Hf2TiAl in P4/mmm by MACE-MPA-0 (machine-learned potential) → wavenumber of the lowest-lying optical phonon at the Brillouin zone centre (negative if imaginary) 101.1 cm⁻¹
half-Heusler LiZnAs, [110] axis strained uniaxially by -1% by TASK → computed minimum direct energy gap 1.918 eV; vs lab value: unstrained LiZnAs (F-43m): band gap = 1.5 eV (direct)
tetragonal Pt2MgGa in P4/mmm, same cell size and shape as Pt2AgGa by PBEsol → basal-plane resistivity due to electron-phonon scattering at 300 K 5.617 micro-ohm cm, phonon contribution to the c-axis resistivity at 300 K 5.055 micro-ohm cm, λ 0.227, electron mean free path at 300 K 29.56 nm
tetragonal MoRu2Ni2 in I4mm by PBEsol → B0 280 GPa
NbRu2Al in Fm-3m, +0.5% biaxial strain in the (001) plane by HSE06 (remark: doubtful) → computed Eg 0.27 eV
tetragonal Mg2ZnN2 in I4/mmm, [100] axis strained uniaxially by -2% by r2SCAN+D4 → computed minimum direct energy gap 0.578 eV
trigonal Co2SiGe2 in P-3m1, same cell size and shape as Co2GaGe2 by BLYP → near-Fermi-level density of states (DOS, window half-width ≈ 0.2 eV) 0.721 states/eV per atom
cubic Li3TaSe4 in P-43m by r2SCAN → atomic volume 30.6 Å^3/atom
tetragonal BaAuIn3 in I4mm by AM05 → wavenumber of the lowest-lying optical phonon at the Brillouin zone centre (negative if imaginary) 44.82 cm⁻¹
orthorhombic ordered YSc0.5In0.5N2 in Cmmm by PBEsol (remark: doubtful) → static relative permittivity 97.3
tetragonal LaTi2Ni in P4/mmm by r2SCAN+rVV10 (remark: doubtful) → average Fermi velocity 2.348 10⁵ m/s
4Hb-TaS2 in P63/mmc, -2.25% (11-20) biaxial strain by MS-B86bl → near-Fermi-level density of states (DOS, window half-width ≈ 0.4 eV) 0.496 states/eV per atom